DFT results

Compound; System; Theory; Remark; log₁₀ of the rate of crossing the barrier from the gas, per free site, in s⁻¹, at p = 1 Torr and T = 400 °C; log₁₀ of the rate of crossing the barrier from the gas, per free site, in s⁻¹, at p = 1 Torr and T = 600 °C; log₁₀ of the rate of crossing the barrier from the gas, per free site, in s⁻¹, at p = 1 Torr and T = 800 °C; log₁₀ of the rate of crossing the barrier from the gas, per free site, in s⁻¹, at p = 1 Torr and T = 1000 °C
Cl-terminated Si(001)-(2×1) under +3.0% in-plane strain; "reaction GeH4(g) + Cl* → H* + GeH3Cl(g) (exchange with a surface group; the two bonds swap partners) at a surface Si atom, cell cross-section 2.51 nm² parallel to the surface"; transition-state theory on ωB97M-V//r2SCAN+rVV10 with a CCSD(T) cluster correction; not checked against measurements; -8.4; -5.7; -3.9; -2.7